Simulation summary

aluminum dangling bond with three N neighbours plus an added F atom, near the interface of Si3N4 grown on the polar faces of Al0.25Ga0.75N, 0.7 Å into the Al0.25Ga0.75N from interface 1, the metal face, (0001), of Al0.25Ga0.75N against Si3N4 by DFT-HSE06 (remark: one site in one model; the site was built around H, so may be tight; a lower structure may be missing; not checked against measurements) => passivation reaction energy (negative if exothermic) exchanging atoms with F2 molecules (Fermi level at mid-gap of Al0.25Ga0.75N) -4.62 eV, passivation reaction energy (negative if exothermic) from HF, releasing 1/2 H2 (Fermi level at mid-gap of Al0.25Ga0.75N) -1.71 eV
an O vacancy with added F near the interface of amorphous Al2O3 on amorphous SiO2, 0.5 Å into the amorphous SiO2 from interface 1 by DFT-HSE06 (remark: one site in one model; includes a wider rearrangement of the stack; not checked against measurements) => passivation reaction energy (negative if exothermic) exchanging atoms with F2 molecules (Fermi level at mid-gap of amorphous Al2O3) -5.16 eV, passivation reaction energy (negative if exothermic) from HF, releasing 1/2 H2 (Fermi level at mid-gap of amorphous Al2O3) -2.26 eV